crystal  space group  case  theory  result
intermetallic Au5Al  -  film with its surfaces parallel to the (10-10) planes, ~13 Å slab cut parallel to {11-20} of the hexagonal parent structure, with Cu occupying the outermost Au sites  HSE06  WF 4.55 eV
cesium selenide  No. 43  (010) face, film 9.6 angstroms in thickness  r²SCAN  surface energy σ 0.09 J/m2
gallium antimonide  No. 166  neutral Ga-on-Sb antisite (GaSb), 28-site supercell  r²SCAN  average outward movement of the atoms coordinating the defect site -0.175 Å; maximum change in position of a host atom 0.179 Å
intermetallic VPd3  No. 221  Rh-for-vanadium substitution (Rh(V)), on 1 of 8 sublattice sites  PBEsol  D(E) averaged from about 0.4 eV below to about 0.4 eV above E_F 1.106 states/eV per atom; spin polarization near the Fermi level 42.59 %; maximum site-projected spin moment 1.313 μ_B
Sc2TiO5  Cmcm  (001) surface, 10.0 Å film  HSE06  valence band maximum below the vacuum level 8.39 eV
YbAs  Fm-3m  Y substituting for Yb, 1 in 16  HSE06  D(E) averaged from about 0.4 eV below to about 0.4 eV above E_F 0.989 states/eV per atom
Zr2TiN (zirconium titanium nitride)  No. 71  (010) face, film 8.1 angstroms in thickness  r2SCAN+SOC  D(E) averaged from about 0.2 eV below to about 0.2 eV above E_F 0.776 states/eV per atom
intermetallic Co2Ni3Cu  No. 164  (0001) face, film 6.1 angstroms in thickness  PBEsol+DMFT  largest screened d-shell local moment in the paramagnetic phase 1.267 μ_B; maximum short-time (τ = 0) d-shell moment 1.729 μ_B; mass enhancement factor 3.091
ordered GaP0.5Sb0.5  No. 122  (110) face, film 4.1 angstroms in thickness  HISS  electron affinity χ 3.51 eV
intermetallic VNi  No. 129  neutral Ni-site vacancy (v(Ni)), 32-site supercell  BLYP  D(E) averaged from about 0.4 eV below to about 0.4 eV above E_F 1.005 states/eV per atom
GeBi2Te4  No. 166  Pd-for-Ge substitution (PdGe), on 1 of 4 sublattice sites  DD-RSH-CAM  calculated occupied-unoccupied gap 0.273 eV; total spin moment m_s of the cell 2 μ_B; maximum site-projected spin moment 0.723 μ_B
Ga2AlN3 (gallium aluminum nitride)  No. 6  Hg-for-Al substitution (HgAl) (site 2 of 2), on 1 of 8 sublattice sites  r²SCAN  energy of substitution 7.38 eV